Relaxed structures from a DFT study of interstitial Na at the threading edge (a-type) dislocation in SiC (P63mc)

They can include metastable forms and reference structures, such as a clean host or a free molecule. Learned potentials proposed many of the starting structures, and made any amorphous part.

The defect in the dipole's cell (C240NaSi240, charge -1), relaxed in r2SCAN:
481
Lattice="13.9724 -16.1839 0.0157 16.7774 16.1839 -0.0009 0 0 10.0766" pbc="T T T"
Si 8.995 -8.579 0.008
Si 7.481 -5.983 0.007
Si 3.008 -3.276 0.006
Si 8.897 -3.333 0.01
Si 11.843 -3.197 0.009
Si 14.886 -3.139 0.008
Si 18.022 -3.036 0.013
Si 9.933 -0.521 0.007
Si 12.942 -0.44 0.008
Si 15.996 -0.376 0.017
Si 23.393 -0.29 0.028
Si 4.054 2.114 0.008
Si 7.643 2.104 0.021
Si 10.838 2.248 0.003
Si 22.566 2.524 0.045
Si 19.815 2.56 0.045
Si 15.178 5.047 0.004
Si 24.185 5.041 0.013
Si 18.183 5.11 0.017
Si 21.185 5.176 0.026
Si 16.619 7.724 0.005
Si 19.652 7.712 0.011
Si 22.725 7.67 0.01
Si 21.2 10.236 0.005
Si 18.173 10.336 0.003
Si 4.803 -0.776 0.077
Si 7.104 -0.803 0.111
Si 19.127 -0.254 0.134
C 14.859 -13.962 1.895
C 10.435 -11.251 1.887
C 13.503 -11.271 1.894
C 16.635 -11.305 1.903
C 8.994 -8.603 1.886
C 12.038 -8.605 1.891
C 15.117 -8.584 1.897
C 18.236 -8.551 1.9
C 21.331 -8.526 1.902
C 7.479 -6.018 1.879
C 10.497 -5.967 1.888
C 13.524 -5.905 1.894
C 16.612 -5.838 1.895
C 19.762 -5.698 1.9
C 22.896 -5.729 1.893
C 5.954 -3.48 1.85
C 8.897 -3.366 1.886
C 3.024 -3.272 1.888
C 11.838 -3.225 1.897
C 14.866 -3.165 1.9
C 24.637 -3.076 1.898
C 17.99 -3.042 1.908
C 21.379 -2.859 1.874
C 7.281 -0.758 1.938
C 4.673 -0.686 1.925
C 1.846 -0.494 1.872
C 10.011 -0.542 1.885
C 12.931 -0.452 1.891
C 15.908 -0.392 1.896
C 26.59 -0.411 1.886
C 29.619 -0.443 1.89
C 23.586 -0.305 1.869
C 18.833 -0.138 1.941
C 4.114 2.099 1.893
C 7.501 2.061 1.903
C 10.762 2.219 1.894
C 13.859 2.302 1.888
C 25.522 2.312 1.874
C 28.535 2.254 1.886
C 16.826 2.407 1.875
C 19.758 2.517 1.892
C 22.583 2.451 1.9
C 5.82 4.824 1.889
C 8.972 4.894 1.898
C 12.095 4.979 1.892
C 15.15 5.04 1.888
C 24.188 5.011 1.887
C 18.165 5.085 1.892
C 21.182 5.109 1.895
C 22.721 7.634 1.884
C 10.466 7.68 1.887
C 13.562 7.699 1.887
C 16.615 7.707 1.888
C 19.653 7.677 1.887
C 21.2 10.205 1.878
C 18.181 10.321 1.885
C 12.061 10.386 1.882
C 15.144 10.371 1.885
C 16.826 13.027 1.886
C 13.779 13.059 1.883
Si 13.227 -14.858 2.521
Si 11.927 -12.16 2.521
Si 15.025 -12.179 2.519
Si 10.5 -9.495 2.524
Si 13.567 -9.491 2.523
Si 16.675 -9.483 2.521
Si 19.79 -9.495 2.52
Si 8.996 -6.869 2.525
Si 5.945 -6.835 2.526
Si 12.026 -6.839 2.524
Si 15.093 -6.781 2.522
Si 18.218 -6.69 2.519
Si 21.327 -6.653 2.519
Si 4.448 -4.261 2.517
Si 7.449 -4.303 2.517
Si 10.412 -4.216 2.523
Si 13.399 -4.119 2.524
Si 16.497 -4.028 2.525
Si 26.148 -4.01 2.526
Si 22.961 -3.873 2.526
Si 19.726 -3.786 2.522
Si 5.969 -1.78 2.511
Si 8.713 -1.62 2.522
Si 3.192 -1.51 2.532
Si 11.544 -1.437 2.522
Si 14.511 -1.374 2.519
Si 17.58 -1.25 2.526
Si 24.975 -1.301 2.517
Si 28.039 -1.346 2.522
Si 5.724 0.968 2.467
Si 9.275 1.182 2.505
Si 2.382 1.255 2.501
Si 12.421 1.324 2.515
Si 15.451 1.392 2.517
Si 26.948 1.357 2.518
Si 18.367 1.539 2.505
Si 23.966 1.451 2.509
Si 4.214 3.919 2.496
Si 7.418 3.902 2.498
Si 10.585 4.024 2.51
Si 13.674 4.092 2.517
Si 25.655 4.07 2.519
Si 16.69 4.159 2.52
Si 19.693 4.229 2.543
Si 22.65 4.174 2.542
Si 8.925 6.735 2.51
Si 24.228 6.743 2.526
Si 12.031 6.782 2.515
Si 15.098 6.808 2.521
Si 18.133 6.821 2.528
Si 21.181 6.821 2.533
Si 19.666 9.4 2.525
Si 10.476 9.507 2.508
Si 13.588 9.482 2.515
Si 16.643 9.461 2.521
Si 15.266 12.142 2.516
Si 18.271 12.07 2.521
Si 17.079 14.803 2.513
Si 21.879 -0.976 2.559
Si 21.13 1.449 2.605
C 5.952 -1.869 4.328
C 22.194 -1.397 4.264
C 13.274 -14.864 4.421
C 11.949 -12.167 4.417
C 15.042 -12.183 4.42
C 10.508 -9.504 4.415
C 13.575 -9.498 4.419
C 16.678 -9.488 4.424
C 19.79 -9.515 4.429
C 8.999 -6.88 4.408
C 12.025 -6.851 4.415
C 5.943 -6.841 4.406
C 15.088 -6.789 4.423
C 18.215 -6.705 4.426
C 21.326 -6.684 4.428
C 4.443 -4.288 4.389
C 7.451 -4.333 4.393
C 10.408 -4.243 4.406
C 13.378 -4.135 4.419
C 16.48 -4.04 4.429
C 23.02 -4.016 4.432
C 26.183 -4.025 4.426
C 19.738 -3.813 4.425
C 8.741 -1.7 4.402
C 3.237 -1.532 4.406
C 11.503 -1.466 4.416
C 14.455 -1.398 4.416
C 28.102 -1.361 4.418
C 17.478 -1.292 4.418
C 25.077 -1.318 4.411
C 5.662 1.052 4.414
C 9.246 1.178 4.422
C 2.417 1.258 4.413
C 12.362 1.312 4.421
C 26.994 1.35 4.415
C 15.382 1.379 4.423
C 23.996 1.42 4.4
C 18.264 1.62 4.404
C 21.093 1.61 4.427
C 4.216 3.926 4.407
C 7.407 3.872 4.412
C 10.57 4.01 4.414
C 13.651 4.076 4.418
C 25.67 4.059 4.414
C 16.657 4.169 4.417
C 22.666 4.186 4.419
C 19.657 4.268 4.421
C 8.92 6.713 4.414
C 24.234 6.745 4.412
C 12.031 6.762 4.415
C 15.091 6.805 4.415
C 18.12 6.83 4.412
C 21.178 6.823 4.41
C 19.664 9.393 4.403
C 10.499 9.463 4.413
C 13.601 9.473 4.412
C 16.649 9.459 4.409
C 15.295 12.132 4.407
C 18.291 12.061 4.401
C 17.134 14.786 4.408
Si 14.884 -13.969 5.042
Si 10.442 -11.265 5.042
Si 13.514 -11.28 5.04
Si 16.638 -11.31 5.036
Si 8.996 -8.613 5.045
Si 12.039 -8.616 5.043
Si 15.118 -8.59 5.04
Si 18.236 -8.561 5.038
Si 21.329 -8.541 5.039
Si 7.476 -6.038 5.045
Si 10.492 -5.985 5.044
Si 13.515 -5.915 5.043
Si 16.607 -5.844 5.041
Si 22.926 -5.796 5.039
Si 19.762 -5.714 5.029
Si 5.95 -3.526 5.048
Si 8.889 -3.424 5.049
Si 3.049 -3.288 5.035
Si 11.811 -3.241 5.042
Si 14.837 -3.171 5.041
Si 24.666 -3.084 5.029
Si 17.981 -3.041 5.042
Si 21.51 -2.969 4.98
Si 4.788 -0.704 5.001
Si 12.872 -0.468 5.049
Si 29.677 -0.454 5.048
Si 23.606 -0.363 4.972
Si 26.648 -0.423 5.037
Si 18.667 -0.05 5.002
Si 7.491 2.019 5.036
Si 4.111 2.112 5.018
Si 10.737 2.211 5.039
Si 28.561 2.242 5.041
Si 13.821 2.286 5.046
Si 25.527 2.287 5.039
Si 22.574 2.415 5.033
Si 5.818 4.812 5.026
Si 8.963 4.871 5.024
Si 12.086 4.963 5.034
Si 15.133 5.035 5.043
Si 24.195 5.002 5.046
Si 18.144 5.094 5.05
Si 21.177 5.094 5.044
Si 22.718 7.623 5.046
Si 10.475 7.655 5.029
Si 13.563 7.691 5.036
Si 16.612 7.707 5.042
Si 19.651 7.669 5.044
Si 21.197 10.19 5.043
Si 18.19 10.314 5.038
Si 12.076 10.376 5.03
Si 15.157 10.366 5.035
Si 16.859 13.018 5.034
Si 13.814 13.055 5.027
Si 7.259 -1.021 5.098
Si 9.945 -0.561 5.064
Si 1.922 -0.505 5.054
Si 15.84 -0.392 5.052
Si 16.767 2.42 5.062
Si 19.719 2.529 5.05
Na 21.079 -0.447 5.806
C 14.873 -13.963 6.937
C 13.508 -11.267 6.93
C 16.63 -11.301 6.931
C 10.442 -11.246 6.928
C 9.005 -8.582 6.926
C 12.04 -8.596 6.93
C 15.116 -8.581 6.934
C 18.235 -8.565 6.938
C 21.331 -8.538 6.939
C 7.483 -6.003 6.919
C 10.492 -5.948 6.926
C 13.517 -5.895 6.933
C 16.61 -5.84 6.939
C 19.751 -5.722 6.933
C 22.886 -5.735 6.942
C 5.951 -3.502 6.909
C 8.865 -3.352 6.915
C 3.041 -3.283 6.905
C 11.806 -3.217 6.927
C 14.847 -3.159 6.933
C 17.983 -3.059 6.941
C 24.614 -3.059 6.931
C 21.33 -2.847 6.917
C 5.129 -0.785 6.875
C 6.766 -0.809 6.89
C 2.042 -0.508 6.936
C 9.791 -0.546 6.941
C 12.848 -0.46 6.935
C 15.878 -0.4 6.935
C 26.617 -0.415 6.927
C 29.692 -0.448 6.936
C 18.91 -0.268 6.89
C 23.537 -0.318 6.894
C 4.11 2.117 6.922
C 7.577 2.094 6.934
C 10.781 2.234 6.934
C 13.857 2.301 6.936
C 25.523 2.308 6.926
C 28.55 2.251 6.93
C 16.844 2.379 6.945
C 19.726 2.594 6.932
C 22.626 2.551 6.911
C 5.828 4.805 6.928
C 8.988 4.907 6.921
C 12.101 4.989 6.927
C 15.154 5.039 6.931
C 18.15 5.121 6.929
C 24.208 5.052 6.926
C 21.18 5.171 6.915
C 10.468 7.685 6.926
C 13.564 7.707 6.927
C 16.611 7.726 6.925
C 19.646 7.705 6.92
C 22.724 7.664 6.922
C 21.196 10.217 6.916
C 18.183 10.333 6.918
C 12.058 10.398 6.924
C 15.149 10.384 6.923
C 16.853 13.032 6.917
C 13.79 13.068 6.918
Si 21.317 -4.752 7.55
Si 4.577 -2.495 7.546
Si 25.167 0.544 7.549
Si 7.385 5.785 7.549
Si 15.387 13.962 7.55
Si 16.525 -13.105 7.565
Si 13.362 -13.046 7.563
Si 11.991 -10.368 7.562
Si 15.084 -10.384 7.561
Si 18.229 -10.42 7.561
Si 8.963 -10.319 7.567
Si 7.487 -7.719 7.566
Si 10.519 -7.705 7.565
Si 13.565 -7.687 7.562
Si 16.661 -7.661 7.561
Si 19.777 -7.594 7.558
Si 22.876 -7.579 7.566
Si 5.955 -5.187 7.566
Si 8.959 -5.098 7.569
Si 11.963 -5.003 7.563
Si 15.018 -4.958 7.562
Si 18.13 -4.874 7.56
Si 24.493 -4.858 7.558
Si 7.338 -2.547 7.57
Si 10.238 -2.328 7.565
Si 13.244 -2.25 7.562
Si 16.31 -2.185 7.565
Si 26.266 -2.186 7.558
Si 19.464 -2.051 7.575
Si 23.099 -2.072 7.562
Si 3.758 0.343 7.564
Si 8.079 0.34 7.585
Si 0.568 0.449 7.556
Si 11.218 0.457 7.57
Si 14.271 0.522 7.572
Si 28.22 0.484 7.564
Si 17.266 0.613 7.577
Si 22.345 0.887 7.62
Si 5.837 2.934 7.566
Si 9.117 3.098 7.556
Si 12.266 3.198 7.562
Si 27.076 3.173 7.561
Si 15.303 3.264 7.574
Si 24.127 3.322 7.569
Si 18.239 3.395 7.584
Si 21.19 3.48 7.573
Si 10.516 5.868 7.553
Si 13.607 5.922 7.56
Si 22.714 5.949 7.57
Si 16.637 5.975 7.568
Si 19.656 5.988 7.571
Si 21.188 8.504 7.564
Si 12.02 8.601 7.553
Si 15.097 8.614 7.558
Si 18.142 8.589 7.561
Si 19.728 11.155 7.558
Si 13.637 11.289 7.55
Si 16.706 11.262 7.555
Si 18.426 13.901 7.554
Si 20.061 0.945 7.654
C 7.489 -7.702 9.446
C 5.959 -5.155 9.437
C 4.521 -2.48 9.429
C 7.395 -2.504 9.437
C 3.571 0.372 9.432
C 8.274 0.379 9.441
C 11.325 0.481 9.45
C 25.058 0.557 9.438
C 27.046 3.188 9.446
C 24.094 3.317 9.444
C 21.199 3.512 9.442
C 19.663 6.003 9.45
C 22.717 5.965 9.447
C 21.194 8.517 9.446
C 18.14 8.596 9.449
C 19.715 11.162 9.447
C 13.621 11.296 9.447
C 16.691 11.272 9.449
C 18.377 13.914 9.445
C 15.342 13.97 9.445
C 14.446 -15.721 9.455
C 16.499 -13.095 9.468
C 13.329 -13.034 9.457
C 11.98 -10.358 9.455
C 15.075 -10.376 9.462
C 18.229 -10.421 9.468
C 8.952 -10.314 9.45
C 10.52 -7.696 9.453
C 13.567 -7.676 9.459
C 16.664 -7.655 9.463
C 19.775 -7.586 9.466
C 22.876 -7.574 9.468
C 8.975 -5.08 9.451
C 11.978 -4.986 9.458
C 15.035 -4.945 9.46
C 18.141 -4.862 9.464
C 24.481 -4.852 9.459
C 21.314 -4.756 9.456
C 10.288 -2.303 9.454
C 13.295 -2.233 9.46
C 16.366 -2.173 9.466
C 26.221 -2.181 9.459
C 23.041 -2.076 9.462
C 19.554 -2.045 9.489
C 14.364 0.54 9.458
C 28.145 0.494 9.453
C 17.419 0.619 9.455
C 22.043 0.845 9.484
C 20.404 0.875 9.501
C 5.842 2.893 9.463
C 9.148 3.115 9.463
C 12.305 3.215 9.458
C 15.347 3.28 9.452
C 18.292 3.384 9.451
C 7.386 5.787 9.456
C 10.525 5.879 9.456
C 13.621 5.933 9.453
C 16.653 5.976 9.453
C 12.018 8.609 9.451
C 15.096 8.619 9.451
Si 14.824 -13.957 10.082
Si 13.488 -11.261 10.081
Si 16.615 -11.295 10.082
Si 10.422 -11.239 10.081
Si 12.035 -8.589 10.081
Si 15.113 -8.573 10.08
Si 18.235 -8.557 10.079
Si 21.332 -8.527 10.081
Si 10.499 -5.941 10.083
Si 13.529 -5.882 10.081
Si 16.621 -5.827 10.078
Si 19.756 -5.719 10.078
Si 22.882 -5.72 10.074
Si 5.951 -3.439 10.065
Si 24.583 -3.045 10.081
Si 21.319 -2.885 10.073
Si 1.911 -0.496 10.066
Si 26.522 -0.4 10.079
Si 29.609 -0.438 10.083
Si 13.919 2.314 10.08
Si 25.474 2.315 10.074
Si 28.5 2.259 10.078
Si 16.916 2.383 10.081
Si 5.829 4.806 10.066
Si 9.004 4.922 10.075
Si 12.122 5.001 10.076
Si 10.472 7.697 10.069
Si 13.568 7.716 10.074
Si 12.047 10.41 10.066
Si 15.137 10.39 10.074
Si 16.815 13.043 10.076
Si 13.753 13.08 10.07

The defect in the dipole's cell (C240NaSi240, charge +1), relaxed in r2SCAN:
481
Lattice="13.9724 -16.1839 0.0157 16.7774 16.1839 -0.0009 0 0 10.0766" pbc="T T T"
Si 3.011 -3.272 0.006
Si 8.901 -3.335 0.009
Si 11.846 -3.201 0.009
Si 9.934 -0.525 0.009
Si 12.938 -0.444 0.009
Si 15.989 -0.378 0.023
Si 4.049 2.111 0.01
Si 7.638 2.099 0.024
Si 10.831 2.244 0.006
Si 13.91 2.318 0.006
Si 16.907 2.401 0.009
Si 9.001 4.913 0.003
Si 12.118 4.999 0.003
Si 15.172 5.056 0.004
Si 21.184 5.191 0.008
Si 4.808 -0.774 0.076
Si 7.11 -0.806 0.112
Si 19.15 -0.251 0.089
C 5.959 -3.475 1.849
C 22.612 2.49 1.84
C 19.692 2.603 1.85
C 14.851 -13.963 1.897
C 10.432 -11.253 1.884
C 13.5 -11.273 1.895
C 16.63 -11.307 1.906
C 9.001 -8.597 1.88
C 12.04 -8.607 1.89
C 15.119 -8.586 1.899
C 18.236 -8.559 1.905
C 21.332 -8.541 1.908
C 7.484 -6.015 1.875
C 10.504 -5.967 1.886
C 13.53 -5.905 1.895
C 16.619 -5.84 1.899
C 22.913 -5.784 1.897
C 19.767 -5.721 1.908
C 8.907 -3.371 1.884
C 3.027 -3.266 1.887
C 11.849 -3.226 1.898
C 14.879 -3.163 1.902
C 24.637 -3.086 1.904
C 18.013 -3.044 1.909
C 21.433 -2.979 1.87
C 7.298 -0.763 1.936
C 4.68 -0.679 1.927
C 1.845 -0.492 1.873
C 10.022 -0.547 1.887
C 12.945 -0.454 1.893
C 15.931 -0.386 1.907
C 26.575 -0.41 1.886
C 29.61 -0.443 1.893
C 23.531 -0.312 1.858
C 18.891 -0.12 1.89
C 4.105 2.1 1.896
C 7.494 2.056 1.905
C 10.758 2.212 1.897
C 13.857 2.303 1.889
C 25.501 2.302 1.873
C 28.525 2.252 1.887
C 16.826 2.414 1.882
C 5.816 4.819 1.893
C 8.97 4.885 1.902
C 12.093 4.972 1.894
C 15.144 5.043 1.888
C 24.202 5.027 1.87
C 18.138 5.121 1.878
C 21.178 5.129 1.882
C 22.724 7.642 1.877
C 10.471 7.662 1.892
C 13.56 7.698 1.889
C 16.606 7.722 1.885
C 19.65 7.689 1.88
C 21.202 10.212 1.874
C 18.18 10.328 1.883
C 12.063 10.38 1.887
C 15.142 10.377 1.885
C 16.826 13.031 1.886
C 13.778 13.061 1.885
Si 13.222 -14.858 2.523
Si 11.927 -12.16 2.521
Si 15.022 -12.181 2.522
Si 10.502 -9.494 2.522
Si 13.568 -9.494 2.524
Si 16.672 -9.49 2.525
Si 19.787 -9.509 2.525
Si 9.001 -6.863 2.522
Si 5.948 -6.824 2.521
Si 12.029 -6.841 2.524
Si 15.094 -6.786 2.525
Si 18.215 -6.709 2.525
Si 21.331 -6.687 2.529
Si 4.452 -4.253 2.515
Si 7.453 -4.3 2.515
Si 10.419 -4.218 2.522
Si 13.405 -4.123 2.525
Si 16.505 -4.034 2.526
Si 23.009 -3.99 2.543
Si 26.162 -4.019 2.533
Si 19.73 -3.848 2.534
Si 5.978 -1.774 2.511
Si 8.722 -1.628 2.522
Si 3.196 -1.505 2.533
Si 11.551 -1.442 2.521
Si 14.52 -1.377 2.514
Si 24.997 -1.306 2.529
Si 28.037 -1.347 2.527
Si 17.607 -1.238 2.488
Si 5.705 0.981 2.472
Si 9.264 1.171 2.506
Si 2.375 1.256 2.504
Si 12.413 1.322 2.515
Si 15.44 1.402 2.512
Si 23.95 1.449 2.523
Si 26.943 1.361 2.52
Si 18.36 1.534 2.484
Si 4.208 3.917 2.501
Si 7.412 3.895 2.502
Si 10.581 4.017 2.513
Si 13.667 4.095 2.518
Si 25.657 4.072 2.516
Si 16.681 4.176 2.518
Si 22.671 4.239 2.525
Si 19.657 4.311 2.531
Si 8.927 6.719 2.517
Si 12.034 6.773 2.519
Si 15.096 6.816 2.521
Si 21.182 6.846 2.524
Si 24.237 6.763 2.52
Si 18.122 6.853 2.523
Si 19.668 9.414 2.522
Si 10.495 9.474 2.517
Si 13.594 9.481 2.518
Si 16.643 9.474 2.521
Si 15.269 12.146 2.518
Si 18.275 12.078 2.521
Si 17.078 14.805 2.515
Si 22.204 -1.408 2.59
Si 21.123 1.907 2.639
Na 20.132 -0.521 3.88
C 5.955 -1.865 4.327
C 22.167 -1.384 4.333
C 13.269 -14.865 4.423
C 11.947 -12.169 4.416
C 15.04 -12.185 4.422
C 10.509 -9.504 4.412
C 13.576 -9.5 4.419
C 16.678 -9.491 4.427
C 19.79 -9.522 4.434
C 9.003 -6.875 4.405
C 12.029 -6.853 4.415
C 5.944 -6.837 4.401
C 15.091 -6.792 4.425
C 18.219 -6.71 4.432
C 21.331 -6.695 4.436
C 4.446 -4.283 4.387
C 7.454 -4.332 4.391
C 10.415 -4.244 4.405
C 13.385 -4.137 4.42
C 16.487 -4.045 4.432
C 26.184 -4.027 4.431
C 19.745 -3.814 4.436
C 8.746 -1.706 4.401
C 3.239 -1.528 4.407
C 11.505 -1.471 4.415
C 14.454 -1.41 4.412
C 28.093 -1.361 4.42
C 17.558 -1.317 4.396
C 25.05 -1.31 4.417
C 5.655 1.058 4.417
C 9.242 1.173 4.424
C 2.413 1.259 4.415
C 12.361 1.311 4.423
C 26.988 1.348 4.413
C 15.374 1.401 4.42
C 23.986 1.421 4.4
C 18.269 1.572 4.425
C 21.125 1.685 4.364
C 4.212 3.925 4.411
C 7.404 3.867 4.416
C 10.568 4.006 4.418
C 13.648 4.082 4.419
C 25.668 4.059 4.409
C 16.659 4.177 4.415
C 22.676 4.212 4.401
C 19.644 4.269 4.408
C 8.921 6.706 4.419
C 12.032 6.76 4.418
C 15.092 6.807 4.415
C 18.119 6.84 4.406
C 21.175 6.83 4.4
C 24.239 6.756 4.404
C 19.665 9.4 4.399
C 10.501 9.458 4.42
C 13.602 9.472 4.415
C 16.65 9.465 4.408
C 15.296 12.134 4.409
C 18.293 12.066 4.4
C 17.131 14.788 4.409
C 23.018 -4.02 4.452
Si 14.883 -13.97 5.045
Si 10.446 -11.263 5.041
Si 13.514 -11.282 5.042
Si 16.636 -11.314 5.039
Si 9.002 -8.605 5.041
Si 12.042 -8.617 5.042
Si 15.118 -8.596 5.043
Si 18.236 -8.574 5.045
Si 21.329 -8.558 5.047
Si 7.479 -6.035 5.042
Si 10.497 -5.984 5.043
Si 13.518 -5.92 5.044
Si 16.608 -5.856 5.046
Si 19.767 -5.741 5.043
Si 5.953 -3.523 5.046
Si 8.893 -3.427 5.049
Si 3.052 -3.283 5.034
Si 11.814 -3.245 5.044
Si 14.841 -3.184 5.047
Si 24.677 -3.091 5.042
Si 4.791 -0.701 5.002
Si 26.643 -0.423 5.043
Si 23.578 -0.347 5.017
Si 7.48 2.013 5.039
Si 4.106 2.112 5.022
Si 10.725 2.209 5.041
Si 28.562 2.242 5.043
Si 13.801 2.302 5.049
Si 25.533 2.29 5.038
Si 22.603 2.457 5.024
Si 5.814 4.803 5.031
Si 8.958 4.862 5.029
Si 12.078 4.964 5.038
Si 15.126 5.043 5.045
Si 24.206 5.022 5.04
Si 18.139 5.113 5.049
Si 21.175 5.107 5.033
Si 10.474 7.647 5.035
Si 22.72 7.631 5.039
Si 13.561 7.692 5.039
Si 16.61 7.716 5.041
Si 19.65 7.682 5.04
Si 21.2 10.197 5.04
Si 18.191 10.322 5.037
Si 12.079 10.371 5.036
Si 15.158 10.37 5.037
Si 16.861 13.022 5.035
Si 13.819 13.055 5.032
Si 22.928 -5.81 5.056
Si 17.989 -3.078 5.054
Si 21.499 -2.986 5.059
Si 7.265 -1.029 5.1
Si 9.942 -0.564 5.065
Si 1.922 -0.503 5.056
Si 12.854 -0.464 5.053
Si 29.677 -0.453 5.051
Si 15.755 -0.352 5.059
Si 16.756 2.444 5.062
Si 19.718 2.535 5.051
Si 18.265 0.004 5.322
C 14.87 -13.965 6.939
C 13.506 -11.27 6.931
C 16.628 -11.305 6.935
C 10.441 -11.248 6.926
C 9.006 -8.582 6.921
C 12.041 -8.597 6.929
C 15.117 -8.585 6.936
C 18.234 -8.573 6.943
C 21.332 -8.55 6.946
C 7.485 -6.002 6.915
C 10.495 -5.949 6.924
C 13.522 -5.896 6.934
C 16.614 -5.846 6.943
C 19.755 -5.738 6.942
C 5.954 -3.501 6.907
C 8.869 -3.354 6.914
C 3.043 -3.281 6.904
C 11.812 -3.219 6.927
C 14.857 -3.158 6.935
C 18 -3.068 6.946
C 24.613 -3.068 6.939
C 5.132 -0.785 6.875
C 6.767 -0.81 6.89
C 9.792 -0.55 6.942
C 2.043 -0.508 6.938
C 12.847 -0.461 6.936
C 15.878 -0.39 6.936
C 26.618 -0.418 6.932
C 29.691 -0.45 6.939
C 23.566 -0.338 6.9
C 4.107 2.116 6.926
C 7.573 2.09 6.937
C 10.777 2.231 6.937
C 28.547 2.249 6.931
C 13.852 2.307 6.939
C 25.521 2.302 6.921
C 16.837 2.387 6.946
C 22.622 2.537 6.889
C 19.728 2.577 6.909
C 5.826 4.798 6.932
C 8.986 4.9 6.925
C 12.099 4.987 6.93
C 15.151 5.043 6.931
C 18.15 5.123 6.923
C 24.206 5.051 6.917
C 21.178 5.168 6.901
C 10.469 7.678 6.931
C 13.564 7.706 6.929
C 16.611 7.728 6.923
C 19.647 7.708 6.915
C 22.723 7.665 6.914
C 21.198 10.22 6.913
C 18.185 10.337 6.916
C 12.059 10.394 6.929
C 15.149 10.385 6.924
C 16.854 13.032 6.918
C 13.79 13.066 6.921
C 22.888 -5.75 6.953
C 21.329 -2.874 6.952
C 18.885 -0.299 6.966
Si 4.58 -2.494 7.546
Si 22.326 0.833 7.523
Si 24.128 3.319 7.55
Si 21.191 3.477 7.548
Si 16.523 -13.109 7.568
Si 13.361 -13.047 7.564
Si 11.992 -10.369 7.562
Si 15.083 -10.388 7.563
Si 18.226 -10.43 7.566
Si 8.966 -10.317 7.561
Si 7.489 -7.716 7.561
Si 10.522 -7.705 7.563
Si 13.567 -7.69 7.563
Si 16.66 -7.67 7.565
Si 19.776 -7.613 7.565
Si 5.958 -5.184 7.563
Si 8.962 -5.099 7.567
Si 11.965 -5.005 7.563
Si 15.021 -4.965 7.565
Si 18.134 -4.891 7.566
Si 24.496 -4.87 7.563
Si 21.321 -4.787 7.564
Si 7.341 -2.549 7.57
Si 10.239 -2.331 7.565
Si 13.245 -2.253 7.565
Si 16.322 -2.199 7.57
Si 26.27 -2.19 7.561
Si 19.507 -2.081 7.573
Si 23.095 -2.082 7.557
Si 3.759 0.341 7.566
Si 8.077 0.337 7.588
Si 0.569 0.448 7.558
Si 11.208 0.456 7.574
Si 14.245 0.536 7.58
Si 25.175 0.539 7.553
Si 28.224 0.482 7.566
Si 20.1 0.9 7.562
Si 5.832 2.927 7.569
Si 9.109 3.093 7.56
Si 12.254 3.2 7.566
Si 27.078 3.173 7.56
Si 15.29 3.279 7.579
Si 18.241 3.4 7.57
Si 7.382 5.773 7.554
Si 10.511 5.86 7.557
Si 13.601 5.925 7.562
Si 16.633 5.982 7.564
Si 19.657 5.996 7.562
Si 22.714 5.953 7.559
Si 21.19 8.51 7.559
Si 8.905 8.586 7.557
Si 12.019 8.596 7.556
Si 15.096 8.616 7.559
Si 18.143 8.595 7.558
Si 19.73 11.159 7.556
Si 13.64 11.287 7.553
Si 16.708 11.265 7.555
Si 18.429 13.903 7.555
Si 15.39 13.962 7.552
Si 17.215 0.648 7.65
C 8.954 -10.311 9.442
C 7.492 -7.7 9.441
C 5.962 -5.153 9.434
C 8.98 -5.081 9.449
C 4.524 -2.478 9.429
C 7.4 -2.506 9.434
C 3.57 0.371 9.434
C 8.279 0.378 9.443
C 25.047 0.551 9.444
C 22.041 0.848 9.424
C 20.401 0.888 9.443
C 27.04 3.184 9.446
C 24.098 3.322 9.423
C 18.281 3.394 9.434
C 21.194 3.525 9.416
C 16.646 5.983 9.448
C 19.66 6.01 9.441
C 22.717 5.97 9.437
C 21.194 8.521 9.441
C 18.138 8.601 9.446
C 19.716 11.165 9.445
C 13.62 11.295 9.45
C 16.69 11.274 9.449
C 18.378 13.915 9.445
C 15.34 13.97 9.447
C 14.442 -15.723 9.457
C 16.494 -13.098 9.471
C 13.324 -13.037 9.459
C 11.978 -10.36 9.454
C 15.073 -10.379 9.464
C 18.227 -10.427 9.473
C 10.524 -7.696 9.45
C 13.569 -7.677 9.46
C 16.666 -7.659 9.467
C 19.776 -7.598 9.472
C 22.878 -7.59 9.473
C 11.983 -4.987 9.458
C 15.041 -4.946 9.463
C 18.149 -4.869 9.469
C 24.481 -4.861 9.466
C 21.32 -4.782 9.465
C 10.295 -2.305 9.454
C 13.303 -2.234 9.461
C 16.378 -2.171 9.469
C 26.219 -2.185 9.463
C 19.579 -2.059 9.492
C 23.041 -2.087 9.462
C 11.329 0.478 9.452
C 14.366 0.54 9.462
C 28.139 0.491 9.456
C 17.411 0.628 9.483
C 5.839 2.889 9.467
C 9.146 3.11 9.467
C 12.302 3.212 9.461
C 15.342 3.284 9.457
C 7.384 5.778 9.461
C 10.524 5.871 9.46
C 13.617 5.932 9.455
C 12.017 8.604 9.454
C 15.093 8.622 9.45
Si 22.568 2.53 10.048
Si 14.82 -13.959 10.084
Si 13.486 -11.263 10.082
Si 16.611 -11.3 10.086
Si 10.422 -11.238 10.077
Si 8.998 -8.574 10.079
Si 12.036 -8.59 10.08
Si 15.112 -8.578 10.082
Si 18.233 -8.569 10.083
Si 21.332 -8.543 10.086
Si 7.484 -5.98 10.081
Si 10.503 -5.941 10.081
Si 13.53 -5.886 10.081
Si 16.623 -5.835 10.081
Si 19.757 -5.741 10.082
Si 22.892 -5.748 10.075
Si 5.954 -3.437 10.064
Si 14.89 -3.145 10.084
Si 24.591 -3.057 10.078
Si 18.037 -3.047 10.086
Si 21.341 -2.923 10.054
Si 1.911 -0.496 10.067
Si 26.521 -0.403 10.075
Si 29.608 -0.439 10.084
Si 23.373 -0.291 10.06
Si 25.471 2.315 10.069
Si 28.498 2.258 10.078
Si 19.806 2.572 10.062
Si 5.825 4.797 10.071
Si 18.176 5.127 10.078
Si 24.19 5.051 10.07
Si 10.476 7.685 10.073
Si 13.568 7.716 10.076
Si 16.616 7.734 10.079
Si 19.651 7.724 10.08
Si 22.728 7.679 10.078
Si 21.203 10.242 10.078
Si 18.175 10.343 10.078
Si 12.052 10.403 10.07
Si 15.138 10.393 10.075
Si 16.818 13.045 10.076
Si 13.757 13.077 10.071
